Simulation summary

N_O substitutional defect near the SiO2/Al0.25Ga0.75N interface, polar-face model, amorphous SiO2 on Al0.25Ga0.75N(000-1) (N face), interface no. 2, 1.2 Å from the interface into the SiO2, site with 2 Si nearest neighbours
functional: HSE06
remark: one site in one model; includes a wider rearrangement of the stack; not converged with the cell's size; this method missed its lab check
vertical level above valence band of Al0.25Ga0.75N (charge +2 to +1): 1.70 eV
relaxation energy after the vertical transition (charge +2 to +1): 1.12 eV
vertical level above valence band of Al0.25Ga0.75N (charge +1 to +2): -0.03 eV
relaxation energy after the vertical transition (charge +1 to +2): 0.61 eV
mass-weighted displacement ΔQ between the charge states (+2/+1): 2.1 amu^½ Å

near-interface Ga vacancy, Si3N4 on the polar faces of Al0.25Ga0.75N, 3.9-Å depth in Al0.25Ga0.75N relative to interface 2, (000-1) (N-polar) Al0.25Ga0.75N face adjoining Si3N4, bonded to 4 N atoms
functional: HSE06
remark: one site in one model; the defect moves or rebonds away from this site; this method missed its lab check
vertical level above valence band of Al0.25Ga0.75N (charge +4 to +3): 1.08 eV
relaxation energy after the vertical transition (charge +4 to +3): 0.80 eV
mass-weighted displacement ΔQ between the charge states (+4/+3): 1.9 amu^½ Å

an N vacancy near the interface of Al2O3 on Al0.25Ga0.75N(0001), 3.5 Å into the Al0.25Ga0.75N from interface 2, the N face, (000-1), of Al0.25Ga0.75N against Al2O3, at a site bonded to 4 Ga
functional: HSE06
remark: one site in one model; a metastable level; this method missed its lab check
vertical level above valence band of Al0.25Ga0.75N (charge 0 to -1): 4.14 eV
relaxation energy after the vertical transition (charge 0 to -1): 0.82 eV
vertical level above valence band of Al0.25Ga0.75N (charge -1 to 0): 2.47 eV
relaxation energy after the vertical transition (charge -1 to 0): 0.84 eV
mass-weighted displacement ΔQ between the charge states (0/-1): 2.9 amu^½ Å